crystal, space group, functional, result
Pb₄Hg₄S₇Se, P3m1, MACE-MPA-0 (machine-learned potential), formation energy per atom -0.25 eV atom⁻¹
Sc₂ZrO, P6₃/mmc, HSE06, electronic density of states near the Fermi level (within about 0.2 eV) 0.582 states/eV per atom